DFT results

HISS gives a near-interfacial C_i defect in the SiO2-on-4H-SiC(1-100) structure (5.7 Å into the amorphous SiO2 from interface 1, bonded to 1 O + 1 Si at charge +2, bonded to 1 O + 2 Si at charge -2) (remark: one site in one model; includes a wider rearrangement of the stack; the same calculation in HSE06 missed its lab check) a transition level above valence band of 4H-SiC (+2/0) of 0.67 eV.